Simulation summary

- ordered Cs0.5Li0.5Br in P4/mmm, tetragonal: LDA volume 35.8 Å³/atom
- AgCaInSe3 in Cm, monoclinic: HSE mean distance from the Ca site to its 4 nearest neighbours 2.841 Å